B3LYP-D4/C-PCM with no outer waters predicts that aqueous [RuF3(OH)(H2O)2]⁻ (octahedral, doublet) has a highest harmonic vibrational frequency of 3784 cm^-1.
B3LYP-D4/C-PCM with no outer waters predicts that [MoF5(OH)]⁻ in aqueous solution (octahedral, doublet) has a highest harmonic vibrational frequency of 3775 cm^-1.
B3LYP-D4/C-PCM with no outer waters predicts that [MnCl(OH)(H2O)4]⁺ in aqueous solution (octahedral, quintet) has a highest harmonic vibrational frequency of 3817 cm^-1.
B3LYP-D4/C-PCM with no outer waters gives NO3⁻ dissolved in water (singlet; ligand, in any protonation state: nitrate) a highest harmonic vibrational frequency of 1366 cm^-1.
B3LYP-D4/C-PCM with no outer waters gives the [CrO3(O2)]²⁻ dianion in the aqueous phase (tetrahedral, singlet, ligand bound by 1 O; ligand, in any protonation state: peroxide) a highest harmonic vibrational frequency of 956 cm^-1.
B3LYP-D4/C-PCM with no outer waters gives [Ni(C4H4O4)(H2O)5](aq) (octahedral, triplet, ligand bound by 1 carboxyl O; ligand, in any protonation state: succinate) a highest harmonic vibrational frequency of 3827 cm^-1.
B3LYP-D4/C-PCM with no outer waters predicts that [BF3(OH)]⁻ in aqueous solution (tetrahedral, singlet) has a highest harmonic vibrational frequency of 3827 cm^-1.
B3LYP-D4/C-PCM with no outer waters predicts that [MoO2(C2H4NO2)(C2H5NO2)(OH)](aq) (distorted octahedral, singlet, ligand bound by 1 amine N and 2 carboxyl O, protonated at amine N; ligand, in any protonation state: glycinate) has a highest harmonic vibrational frequency of 3562 cm^-1.
B3LYP-D4/C-PCM with no outer waters gives [MoO(OH)3(H2O)](aq) (distorted trigonal bipyramidal, doublet) a highest harmonic vibrational frequency of 3795 cm^-1.
B3LYP-D4/C-PCM with no outer waters gives the [Ru(C9H6NO)(H2O)4]²⁺ complex in water (octahedral, doublet, ligand bound by 1 phenolic O and 1 ring N; ligand, in any protonation state: 8-hydroxyquinolinate) a highest harmonic vibrational frequency of 3803 cm^-1.
B3LYP-D4/C-PCM with no outer waters predicts that the [SbCl2(OH)3]²⁻ dianion in the aqueous phase (roughly square pyramidal, singlet) has a highest harmonic vibrational frequency of 3734 cm^-1.
B3LYP-D4/C-PCM with no outer waters gives aqueous [RuF4(H2O)2] (octahedral, triplet) a highest harmonic vibrational frequency of 3772 cm^-1.
B3LYP-D4/C-PCM with no outer waters predicts that aqueous [Ni(C2HO4)(H2O)5]⁺ (octahedral, triplet, ligand bound by 1 carboxyl O, protonated at carboxyl O; ligand, in any protonation state: oxalate) has a highest harmonic vibrational frequency of 3824 cm^-1.
B3LYP-D4/C-PCM with no outer waters predicts that [WO(C3H4O3)(OH)2(H2O)](aq) (distorted octahedral, singlet, ligand bound by 1 alcohol O and 1 carboxyl O; ligand, in any protonation state: L-lactate) has a highest harmonic vibrational frequency of 3823 cm^-1.
B3LYP-D4/C-PCM with no outer waters predicts that [IrCl4(H2O)2]⁻ in aqueous solution (octahedral, singlet) has a highest harmonic vibrational frequency of 3756 cm^-1.
B3LYP-D4/C-PCM with no outer waters predicts that Cu(SO4)2³⁻ (aq) (linear, singlet, ligand bound by 2 sulfuryl O; ligand, in any protonation state: sulfate) has a highest harmonic vibrational frequency of 1099 cm^-1.